Computed values

| compound | method | r(Al-C), leaving ligand, reactant geometry [Å] | Wiberg-Mayer bond order to the leaving group (total) | relaxed force constant of the dissociating bond [N/m] | Q_Bader(L), L = leaving ligand, reactant geometry [e] | electronic dissociation energy to frozen fragments [kJ mol⁻¹] |
|---|---|---|---|---|---|---|
| gas-phase reaction AlMe2(vinyl) → AlMe2 + vinyl | PBE0-D3(BJ) | 1.949 | 0.82 | 239 | -0.78 | 405 |